Computed values

When Cu in Fm-3m (in shear on (110) along [001], other stresses relaxed) is calculated with RPBE (remark: the same calculation in r2SCAN missed its lab check; in r2SCAN an instability sets in before the peak), the theoretical strength in shear τth (first local maximum of the Cauchy stress) is 13.0 GPa.
When CH3CCH2N(CH3)CH3 on the mixed aluminum/nickel-terminated NiAl (110) surface is calculated with rev-vdW-DF2, the d_min(C–Ni), adsorbate C to surface Ni is 2.04 Å, the d_min(C–Al), adsorbate C to surface Al is 2.04 Å, the d_min(N–Al), adsorbate N to surface Al is 2.13 Å, the d_max(C-C) within the adsorbate is 1.53 Å and the longest C-N bond length in the adsorbate is 1.52 Å.
When an O atom (bonded to 4 In; 2.93 Å from the defect) at an O vacancy (charge +2; the missing O was bonded to 2 In, 1 Ga and 1 Zn; nearest metals Ga at 1.7 Å, Zn at 2.1 Å, In at 2.4 Å, In at 2.5 Å and In at 3.5 Å) in amorphous InGaZnO_x (In/Ga/Zn molar ratio 2/3/1) is calculated with HSE06 on r²SCAN geometries (remark: such values missed their lab check; a learned potential made the glass; includes a lasting rearrangement of the glass), the ¹⁷O C_Q is 2.74 MHz.
When WOCl4 adsorbed on H-terminated Si(100)-(2×1) with one H per dimer atom (coverage 0.85 per nm², intact) is calculated with r²SCAN+rVV10 (remark: the gap nearly closes, so it's sensitive to the cell and method), the E_def,surf is 0.04 eV, the adsorbate contribution to the deformation energy is 0.04 eV, the interaction energy of the strained adsorbate and surface in the distortion/interaction analysis is -0.76 eV, the E_ads,nl (nonlocal dispersion part of the adsorption energy) is -0.41 eV, the ΔZPE_ads is 0.01 eV and the harmonic wavenumber of the highest-frequency adsorbate mode is 1044 1/cm.
We ran r²SCAN-D4//ωB97X-D3(BJ) on the protonolysis reaction IrH(CO)4(g) + N2H4(g) → Ir(NH2NH)(CO)4(g) + H2(g) (remark: the same calculation in ωB97M-V missed its lab check on transition metals' reaction enthalpies; a species has a lower, rearranged form) and found that its enthalpy change from reactants to products at 298 K is 92.3 kJ mol⁻¹.
We ran B3LYP-D4/C-PCM on the intermediate in the aqueous oxidation of the Si-Si bond of SiH(SiH3)2-SiH3 (a cluster model of silicon) by H2O2 (3 further explicit waters, etchant at 1 mol/L, multistep oxidation; at this point: with the bond whole) and found that its Si–Si_LG distance (LG: leaving group) is 2.363 Å.
When wurtzite Al0.75Sc0.25N with Hf on 2.08% of the cation sites and C on 2.08% of the anion sites (stress-free, one quasi-random Al35Sc12HfCN47 cell, single domain) is calculated with r²SCAN+rVV10, the frozen-ion piezoelectric stress coefficient e33 is -0.50 C m⁻², the internal-strain contribution to the piezoelectric constant e33 is 2.92 C m⁻² and the elastic stiffness coefficient C33, clamped-ion contribution is 380 GPa.
We ran optB88-vdW//rev-vdW-DF2 on the elementary step CH2OH* → CH2* + OH* on NiSi(111) with mixed Ni/Si termination (remark: not checked against measurements) and found that its ΔE of reaction with adsorbates at infinite separation is -1.65 eV.
When Fe in place of Ti paired with a vacancy of O at the head-to-tail 90° domain wall on (101) in tetragonal PbTiO3 (charge +1, defect at (0.5, 0.5, 0.5) and (0.5, 0.5, 1) of the non-polar parent's cell, one defect per 89 Å² of wall) is calculated with LDA on r²SCAN+rVV10 geometries (remark: not checked against measurements; the periodic cell distorts the wall's potential step; uncorrected for its images' field, which can attract the wall), the binding energy between defect and domain wall, Eb > 0 for attraction is 0.097 eV and the absolute difference in defect energy between the two domains is 0.559 eV.
We ran rev-vdW-DF2 with spin-orbit coupling on a 4-layer stack of GaSe in AbbA BccB CaaC AbbA stacking (sites lettered from the bottom, anions in capitals) (remark: not checked against measurements) and found that its mean electrostatic potential at the atomic positions in layer 2 referenced to that in layer 1 (bottom layer counted first) is -12.1 mV, its mean electrostatic potential at the atomic positions in layer 3 referenced to that in layer 2 (bottom layer counted first) is -23.7 mV and its mean electrostatic potential at the atomic positions in layer 4 referenced to that in layer 3 (bottom layer counted first) is -36.6 mV.
We ran r2SCAN on ordered Ga-for-In substitution (1 per 4 In sites) in InP in F-43m (neutral In3GaP4 cell of symmetry P-43m, in tension along [111], other stresses relaxed) and found that its strain energy at 13.2% tensile strain is 139.7 meV/atom, its strain energy at 14.1% tensile strain is 155.3 meV/atom, its strain energy at 14.6% tensile strain is 163.2 meV/atom, its strain energy at 14.8% tensile strain is 167.0 meV/atom and its strain energy at 15% tensile strain is 170.8 meV/atom.
We ran PBEsol ΔSCF on r²SCAN+rVV10 geometries on an N atom (in a molecule with no bond to the surface; bonded to 2 H and C; accepting an H bond from O, donating an H bond to O) of intact adsorbed BuNH2 on (101)-oriented α-cristobalite SiO2 with a single-silanol surface concentration of 4.9 × 10¹⁴ cm⁻² (coverage 0.61 per nm²) (remark: not checked against measurements) and found that its core-level N 1s binding-energy shift (relative to N bonded to 2 H and C in gaseous BuNH2) is 0.55 eV.